formula; symmetry; case; lab value; theory; result
Fe3Pt4Ni5; Amm2; -; -; PBEsol; "a-axis lattice constant 3.667 Å; unit-cell parameter b 15.59 Å; unit-cell parameter c 5.199 Å; crystal density 13.87 g/cm3; ⟨dNN⟩ 2.515 Å; shortest bond length from Ni to its first coordination sphere 2.434 Å"
VPtNi; Pmmm; +1.5% biaxial strain in the (001) plane; -; PBEsol; "a-axis lattice constant 2.696 Å; unit-cell parameter b 3.645 Å; unit-cell parameter c 7.886 Å; crystal density 13.06 g/cm3; ⟨dNN⟩ 2.536 Å; shortest bond length from Ni to its first coordination sphere 2.436 Å"
zincblende ZnSe; -; -2% uniaxial strain along [111]; "unstrained ZnSe (cF8, F-43m): a = 5.66 Å; unstrained ZnSe (sphalerite, F-43m): density 5.28 g/cm³"; PBEsol; "a-axis lattice constant 5.621 Å; crystal density 5.402 g/cm3; ⟨dNN⟩ 2.423 Å; shortest bond length from Se to its first coordination sphere 2.423 Å; longest Se–neighbour distance in the first coordination sphere 2.438 Å; avg. transverse strain εT 0.524 %"
Zr4CN2; #139; +3% uniaxial strain along [110]; -; PBEsol; "a-axis lattice constant 4.613 Å; unit-cell parameter c 9.235 Å; crystal density 6.849 g/cm3; ⟨dNN⟩ 2.262 Å; shortest bond length from Zr to its first coordination sphere 2.201 Å; longest Zr–neighbour distance in the first coordination sphere 2.309 Å"
intermetallic ThCu2Sn2; #129; -2% biaxial strain in the (001) plane; -; r²SCAN; "a-axis lattice constant 4.352 Å; unit-cell parameter c 10.78 Å; crystal density 9.709 g/cm3; ⟨dNN⟩ 2.707 Å; shortest bond length from Th to its first coordination sphere 3.311 Å; longest Th–neighbour distance in the first coordination sphere 3.526 Å"
Sr2NbSnO6; P4/mmm; -; -; LDA; "a-axis lattice constant 3.991 Å; unit-cell parameter c 8.043 Å; crystal density 6.259 g/cm3; ⟨dNN⟩ 2.161 Å"
ordered Ga0.25Al0.75N; #8; -; -; PBE; "a-axis lattice constant 11.53 Å; unit-cell parameter b 3.150 Å; unit-cell parameter c 5.453 Å; crystal density 3.931 g/cm3; ⟨dNN⟩ 1.909 Å; interaxial angle β in the conventional cell 118.2 °"
La2PdCoSi4; Amm2; at 16 GPa; -; PBEsol; "a-axis lattice constant 6.264 Å; unit-cell parameter b 3.837 Å; unit-cell parameter c 10.87 Å; crystal density 7.060 g/cm3; ⟨dNN⟩ 2.436 Å; shortest bond length from Pd to its first coordination sphere 2.378 Å"